{"formula": "Au2PbS3", "sg": "Cc", "case": "uniaxial [010] strain of +0.5%", "xc": "PBE+D3", "theoretical band gap [eV]": 0.37}
{"formula": "Hf2ZrMoC4", "sg": "C2/m", "xc": "vdW-DF-C09", "density of states within about 0.2 eV of the Fermi level [states/eV per atom]": 0.359}